Computed values

Calculations on the reaction Al(C2H5)Cl2* → Al(C2H5)Cl* + Cl* on Al-terminated γ-TiAl(110) with harmonic transition-state theory on optB88-vdW//rev-vdW-DF2 (remark: the same calculation in rev-vdW-DF2 missed its lab check on barriers) yield a log₁₀ of the forward rate constant k$_f$ (s⁻¹) at 200 °C of 10.5, a log₁₀ of the forward rate constant k$_f$ (s⁻¹) at 300 °C of 10.8, a log₁₀ of the forward rate constant k$_f$ (s⁻¹) at 400 °C of 11.1, a log10(k$_{rev}$/s⁻¹) at 300 °C, per site at unit coverages of 12.2 and a log10 of the reaction probability per gas-surface collision at 300 °C of 0.0.